First-principles data

Hf(cyclo[C(CH2)CHCHCHCH])(CH3O)(MeCp)(CH3) adsorbed on Si-terminated HfSi(210) (axes b < c < a)
functional: rev-vdW-DF2
remark: an adsorbate's ring lies on the surface, and has nearly left its metal
d<sub>min</sub>(Hf–Si), adsorbate Hf to surface Si: 2.83 Å
shortest hafnium-hafnium bond from adsorbate to surface: 3.31 Å
d<sub>min</sub>(C–Hf), adsorbate C to surface Hf: 2.31 Å
d<sub>min</sub>(H–Hf), adsorbate H to surface Hf: 2.24 Å
d<sub>min</sub>(O–Hf), adsorbate O to surface Hf: 2.11 Å
longest Hf-C bond length in the adsorbate: 2.61 Å